Calculated properties

Task: estimate the r2SCAN result for CaPtF₆ (calcium hexafluoroplatinate(IV)) (space group R3̄).
Answer: mass density 4.95 g/cm³, decomposition energy (negative if stable) -96 meV/atom and cohesive energy (E_coh) 4.22 eV/atom
Measurements on it find a density of 4.86 g/cm³ (LiSbF6 type, powder).

Q: What does r2SCAN give for Co₁₇Lu₂ (space group P6₃/mmc)?
A: The mass density is 9.61 g/cm³, the decomposition energy (negative if stable) is -4 meV/atom, the cohesive energy (E_coh) is 4.77 eV/atom and the DOS at E_F is 0.85 per eV per atom.
In experiments on it, the density is 9.29 g/cm³ (Th2Ni17 type, X-ray density).

Task: estimate the r2SCAN+U result for Sr2FeTeO6 (space group P21/c).
Answer: mass density 5.88 g/cm³ and decomposition energy (negative if stable) 17 meV/atom

Task: estimate the r2SCAN+U result for FeMn₂O₆ (space group P3).
Answer: mass density 5.18 g/cm³ and decomposition energy (negative if stable) 95 meV/atom

Q: What does PBE give for Mo₃Ta₂B₄ (space group Immm)?
A: The mass density is 11.16 g/cm³, the decomposition energy (negative if stable) is 47 meV/atom, the cohesive energy (E_coh) is 7.27 eV/atom and the DOS at E_F is 0.46 per eV per atom.

Task: estimate the r2SCAN+rVV10 result for Hg₂TeI (space group C2/c).
Answer: mass density 7.81 g/cm³, decomposition energy (negative if stable) 52 meV/atom and cohesive energy (E_coh) 1.56 eV/atom

Q: What does PBE give for YLa₂Se₃Cl₃ (space group P6̄2m)?
A: The mass density is 5.37 g/cm³ and the cohesive energy (E_coh) is 4.90 eV/atom.

Q: What does r2SCAN+rVV10 give for Ag₃K₂CsP₂ (space group R3̄m)?
A: The mass density is 4.60 g/cm³, the decomposition energy (negative if stable) is -23 meV/atom and the cohesive energy (E_coh) is 2.82 eV/atom.